| Compound | Symmetry | Theory | Formation energy [eV per atom] |
|---|---|---|---|
| LuMnSi2 | Cmcm, orthorhombic | r2SCAN meta-GGA | -0.59 |
| Pd3Sb | I4/mmm, tetragonal | r2SCAN meta-GGA | -0.37 |
| Y3Sc2Al5B20 | Cmmm, orthorhombic | r2SCAN meta-GGA | -0.53 |
| AgPdTe2 | P-3m1, trigonal | r2SCAN+rVV10 | -0.19 |
| USbAs | I4/mmm, tetragonal | r2SCAN+rVV10 | -0.72 |
| Ti3Al4 | P-6m2 | r2SCAN meta-GGA | -0.34 |
| BaAu2Se2 | Pnma, orthorhombic | r2SCAN+rVV10 | -0.97 |
| Ba2FeSbO6 | P-3m1, trigonal | r2SCAN meta-GGA | -2.35 |
| HoPt2Ge2 | P21/c | DFT (PBE) | -0.86 |
| Hf2Sn2Se5S | Pmn21, orthorhombic | HSE06+D3 | -1.15 |
| Mn3Cl8 | C2/m, monoclinic | r2SCAN+U | -1.32 |
| Ag3Zn2Cl10 | R-3, rhombohedral | r2SCAN+rVV10 | -0.78 |